First-principles data

When gaseous CrO2F2 (name: difluorodioxochromium) is calculated with ωB97X-D3(BJ), the q_Hirshfeld(Cr) is 0.89 e, the Hirshfeld charge per O atom is -0.23 e and the Hirshfeld charge per F atom is -0.22 e.